Se vacancy with added 2 H near the interface of amorphous HfO2 on monolayer WSe2, 1.6 Å into the monolayer WSe2 from interface 1 by r2SCAN+rVV10 (remark: one site in one model; not checked against measurements) -> binding energy (positive if bound) relative to 2 separate atoms of interstitial H 0.3 Å into the monolayer WSe2 (Fermi level at the VBM of monolayer WSe2) -0.96 eV, binding energy (positive if bound) relative to 2 separate atoms of interstitial H 0.3 Å into the monolayer WSe2 (Fermi level at mid-gap of monolayer WSe2) -0.17 eV, binding energy (positive if bound) relative to 2 separate atoms of interstitial H 0.3 Å into the monolayer WSe2 (Fermi level at the CBM of monolayer WSe2) 0.98 eV